r²SCAN-D4/SMD//B3LYP-D4 gives the aqueous reaction H2O2 + Zn(OH)(SeH)(H2O)2 → H2O + Zn(OH)(OSeH)(H2O)2 (undissociated molecules at 1 mol/L in pure water, no explicit solvent) (remark: checked against only a few measurements) a free-energy change ΔG from reactants to products at 25 °C of -150.2 kJ mol⁻¹.
LC-ωPBE-D3(BJ)/SMD//B3LYP-D4 gives the aqueous reaction S(O)2(OH)(OOH) + SiH(SiH3)2(OSiH3) → H2SO4 + SiH(SiH3)(OSiH3)2 (undissociated molecules at 1 mol/L in pure water, no explicit solvent) (remark: checked against only a few measurements) a free-energy change ΔG from reactants to products at 25 °C of -542.6 kJ mol⁻¹.